Simulation summary

Task: estimate the result of a mean-field microkinetic model on r2SCAN+rVV10//rev-vdW-DF2 (worse than guessing on published processes) for Rh thermal ALD process [RhCl(CO)2]2/N2O on Rh(111) (doses: 10 Pa for 2 s then 100 Pa for 10 s, with 5 s purges) (remark: this model missed its lab check; the model has no sink for the precursor's carbon, so any that stays limits growth; the slab's lower magnetic state isn't used; unlimited, CVD-like growth from an endless supply of gas).
Answer: net Rh growth per cycle (400 °C) 18 atoms/nm²

Q: What does harmonic transition-state theory on rev-vdW-DF2 give for the reaction Ti(N(CH3)2)3(Cp)* → Ti(N(CH3)2)2(Cp)* + N(CH3)2* on Si-terminated C54-TiSi2(111) precovered with 17.6 Ti per nm² (1.82 nm² cell) (remark: this method missed its lab check on clean surfaces' barriers; the program warned about an electronic state; an adsorbed state may be short-lived; the surface itself rearranges; may be too fast, as any rise to the separated fragments isn't counted)?
A: The log10 of the forward rate constant in s⁻¹ (200 °C) is 6.7, the log10 of the forward rate constant in s⁻¹ (300 °C) is 7.7 and the log10 of the forward rate constant in s⁻¹ (400 °C) is 8.4.

Task: estimate the DFT (r2SCAN) result for an O atom (bonded to 1 In and 3 Ga; 3.37 Å from the defect) at an O vacancy holding one H (charge -1; as H on metal; the missing O was bonded to 1 In, 2 Ga and 1 Zn; nearest metals In at 1.6 Å, Ga at 2.0 Å, Ga at 2.1 Å, Zn at 2.7 Å and Ga at 3.5 Å) in In-Ga-Zn oxide (amorphous, 2:3:1 metal atomic ratio) (remark: not checked against measurements; a learned potential made the glass; it may ionize in a larger cell; metals trap two of the electrons, and in HSE06 such forms are almost never as stable as charge +1; without the cell's charged background, about 0.2 eV higher per unit of positive charge; with the core hole its sign may differ).
Answer: initial-state O 1s binding-energy shift (relative to its element's mean in the defect-free film) -0.01 eV and initial-state O 1s binding-energy shift (relative to the same atom without the defect) -0.32 eV

Task: estimate the RPBE on rescaled r2SCAN geometries result for a free-standing 1.13 nm thick (101) film of Al3Ti (space group I4/mmm) (D0₂₂ structure, 13 atomic layers, Al-terminated on both faces with the cut 0.87 Å above the next Al layer) (remark: not checked against measurements).
Answer: excess energy over the bulk crystal (0 K, surplus atoms referred to Al metal) 0.251 eV/atom and excess energy per nominal surface area (0 K, surplus atoms referred to Al metal) 1.42 J/m²

Q: What does r2SCAN+rVV10 give for the reaction O-H* + TaCl5 → O-TaCl4* + HCl (first ligand exchange) on hydroxylated monoclinic ZrO2(001), with 7.5 bridging OH per nm² (simulation cell of area 1.07 nm²)?
A: The zero-point correction to the adsorption energy before reaction is 0.05 eV and the zero-point correction to the reaction energy (from the separated reactants to the separated products) is -0.12 eV.

Q: What does ωB97M-V//ωB97X-D3(BJ) give for the gas-phase proton-transfer reaction Mo(OH)3Cl + H2O → Mo(OH)4 + HCl (remark: this method missed its lab check on transition metals' reaction enthalpies)?
A: The reaction enthalpy at 298 K is 70.2 kJ/mol, the Gibbs energy of reaction at 100 °C and 1 bar is 65.6 kJ/mol, the Gibbs energy of reaction at 200 °C and 1 bar is 64.4 kJ/mol, the Gibbs energy of reaction at 300 °C and 1 bar is 63.1 kJ/mol and the Gibbs energy of reaction at 400 °C and 1 bar is 61.7 kJ/mol.

Task: estimate the DFT (r2SCAN) result for F trapped at a vacancy of V in VN (space group P-6m2) (F next to 2 V and 4 N).
Answer: Bader charge of F -0.64 e and Bader volume of F 7.6 Å³

Q: What does r2SCAN+rVV10 give for polar orthorhombic (Pca21) HfO2 with Si on 3.12% of the cation sites and Ce on 3.12% of the cation sites (fully relaxed, one Hf30SiCeO64 SQS, uniform switching through the tetragonal P4_2/nmc structure) (remark: not checked against measurements; the tetragonal structure is distorted)?
A: The switching barrier is 38.9 meV per formula unit, the energy of the reversed state relative to the start, with the dopants left in place is -8.6 meV per formula unit and the spontaneous polarization (half the charge switched along c) is 48.8 μC/cm².

Q: What does rev-vdW-DF2 give for the band of the antisymmetric Ge-H stretch of GeH2 bonded to Ge (one mode per cell) at the reacting site after the step Ge2H6(g) → Ge2H5* + H* (at neighbouring atoms of two dimers in one row (bare Si and bare Ge)) on silicon (001) (clean, 2x1 reconstruction) (simulation cell of 2.4 nm²) (remark: not checked against measurements; the product may have lower forms)?
A: The infrared intensity (per cell, field normal to the surface) is 0.3 km/mol.

Q: What does PW6B95-D3(BJ)//ωB97X-D3(BJ) give for the gas-phase abstraction Ni(dmap)2 + CH3 → Ni(CH3N(CH3)CH2C(CH3)O)(dmap) + CH4 (dmap: 1-dimethylamino-2-propoxide) (remark: the same calculation in ωB97M-V missed its lab check on activation energies)?
A: The activation enthalpy at 298 K (from separated reactants, doublet path) is 9.1 kJ/mol.

Task: estimate the DFT (r2SCAN) result for one chlorine atom introduced into the amorphous Ti42C17N41 structure (in one cell, at the highest saddle of the easiest endless path, with nearby atoms Ti 2.21, Ti 2.30, Ti 2.33, C 2.36 Å away) (remark: a learned potential made the glass).
Answer: Bader charge of Cl -0.63 e, rough partial volume of Cl 25.4 Å³ and largest displacement of a host atom (one of Ti) 1.03 Å

Q: What does hybrid DFT (HSE06) give for Hf replacing Ge in alpha-quartz GeO2 (total spin moment of 1 μB in the +1 charge state and 0 μB in the 0 charge state) (remark: from an extrapolated curve; such values missed their lab check)?
A: The relaxation energy (charge +1, from the geometry of charge 0) is 0.97 eV and the Huang Rhys factor (charge +1, from the geometry of charge 0) is 30.